We ran r2SCAN+rVV10 on the (001) surface of OsSbTe (space group P21/c) and found that its surface energy per unit area is 1.4 J/m^2. We ran r2SCAN+U on the (11-23) surface of Y3MoO6 (space group R-3) (remark: may be polar) and found that its surface energy per unit area is 1.4 J/m^2. When the (331) surface of TiPtZn2 (space group F-43m) is calculated with r2SCAN meta-GGA, the surface energy per unit area is 1.7 J/m^2. When a (10-12)-oriented In2Bi surface (space group P6_3/mmc) is calculated with r2SCAN+rVV10, the surface energy per unit area is 0.5 J/m^2.